Calculated properties

Ca2 Lu1 P3 Pt7 (I-4m2) | DFT-PBEsol | mean density of states in a window of roughly ±0.4 eV centred on EF 0.311 states/eV per atom | shear modulus (VRH average) 58.49 GPa | Young's modulus (Voigt–Reuss–Hill average) 156.8 GPa | C11 236.8 GPa | C12 125.0 GPa | C13 124.9 GPa